Crystal & Symmetry & Theory & Remark & Surface energy σ [J m-2] \\
\hline
Bi3 Pt2 (213̄0) & No. 194 & r²SCAN & perhaps lowered by a distortion & 0.53 \\